DFT results

| Formula | Symmetry | Theory | Remark | Result |
|---|---|---|---|---|
| CeFeGe3 | I4mm, #107 | PBE | - | net magnetic moment 0.0 μB per atom |
| Cs12Au2S5 | Imm2, #44 | PBE | - | calculated band gap 1.8 eV |
| RuAl2 | I4/mmm | PBEsol | - | volume 14 Å³ per atom |
| CaY2I6 | C2/m, #12 | r2SCAN | the magnetic order is undecided | largest atomic moment 0.44 μB; magnetisation 0.06 T; lead of parallel spins over the best other order -1 meV per magnetic atom |